{"formula": "bare monoclinic-phase HfO2 (-111) substrate", "case": "Nb atom (in Cl4Nb; bonded to 4 Cl, and to 2 O of the surface) of reacted NbCl5 (split into Cl4Nb (on Hf and O) and Cl (on Hf)), at a coverage of 0.76/nm²", "xc": "HSE06 ΔSCF on r2SCAN+rVV10 geometries", "remark": "not checked against measurements; other products may be lower; less sure, as electrons probably drifted into a level that the hole pulls down; less sure for a transition metal in a compound", "core-level Nb 3d5/2 binding-energy shift (relative to Nb bonded to 5 Cl in gaseous NbCl5) [eV]": -1.86}